When Ta(CH$_{3}$)$_{3}$(ads) → Ta(CH$_{3}$)$_{2}$(ads) + CH$_{3}$(ads) on ε-TaN(10$\bar{1}$1) (N termination) is calculated with harmonic transition-state theory on rev-vdW-DF2 (remark: this method missed its lab check on barriers), the log10(k$_{1}$/s⁻¹), forward step, T = 200 °C is 10.4, the log10(k$_{1}$/s⁻¹), forward step, T = 300 °C is 10.8, the log10(k$_{1}$/s⁻¹), forward step, T = 400 °C is 11.1 and the 300 °C reverse rate constant per site at unit coverages, log10(k/s⁻¹) is 6.6.
When the gas-phase dissociative ionization e⁻ + AsCl2(NHMe) → AsCl2 + NHMe⁺ (rearranged) + 2 e⁻ is calculated with B2GP-PLYP-D3(BJ)//ωB97X-D3(BJ) (remark: not checked against measurements), the thermodynamic threshold energy at 0 K is 8.74 eV.
We ran DFT-PBEsol on palladium-on-aluminum-site plus aluminum monovacancy pair in trigonal Al$_{3}$Pd$_{2}$ (P$\bar{3}$m1, no. 164) (remark: the same calculation in r2SCAN missed its lab check on diffusion in compounds; its lowest form is 2 × Al vacancy plus Pd interstitial; a lower path may exist) and found that its c-direction migration barrier E$_{m}$ (reference: lowest metastable intermediate on the path) is 1.00 eV and its saddle-point energy relative to the unreconstructed defect, along c is 0.91 eV.
When the gas-phase dissociation CpH → C5H5 (SMILES [C]1=CCC=C1) + H (parent molecule: cyclopentadiene) is calculated with CCSD(T)//ωB97X-D3(BJ) (remark: not checked against measurements), the bond cleavage energy at 0 K is 4.93 eV.
When Be-doped rock-salt MgO (4 Be replacing Mg in 16 formula units) (lowest arrangement found, stress-free, space group Pmn21, pseudocubic axes a ≤ b ≤ c) is calculated with r2SCAN+rVV10 (remark: not checked against measurements; includes local shifts around the defects), the average polar displacement of Mg along a is 0.081 Å, the mean Mg polar displacement ⟨u$_{b}$⟩ is 0.081 Å, the polar displacement parallel to c averaged over magnesium sites is 0.000 Å and the ionic polarisation using formal charges is 42.3 μC/cm2.
We ran HSE06 on r2SCAN+rVV10 geometries on 2H-MoS$_{2}$ (P63/mmc) doped on the Mo site to Re/(Re + Mo) = 12.5% (2.3×10²¹ cm⁻³) (bulk layered crystal, periodic array of neutral dopants, at the undoped r2SCAN+rVV10 lattice, no spin-orbit coupling) (remark: not checked against measurements) and found that its height of the Fermi level above the conduction band bottom for rigid-band doping of the pure crystal to the same free-electron density is 0.186 eV and its Fermi-level DOS of the undoped crystal in the rigid-band approximation (RBA) at the same electron density n is 1.8e+22 per eV per cm³.
When CH$_{3}$NCCH$_{2}$(a) → CH$_{2}$CNCH$_{2}$(a) + H(a) on the Al-terminated (100) face of RuAl is calculated with optB88-vdW//rev-vdW-DF2 (remark: not checked against measurements), the energy change of the surface reaction, each species adsorbed on its own is 0.14 eV.
When Ni-doped W(100) (one substitutional dopant, site 4.6 Å below the surface) is calculated with r2SCAN+rVV10 on rescaled rev-vdW-DF2 geometries (remark: the same calculation in rev-vdW-DF2 missed its lab check on pure metals), the E$_{sub}$ (Ni replacing W, vs. solid W and FM solid Ni) is 1.34 eV.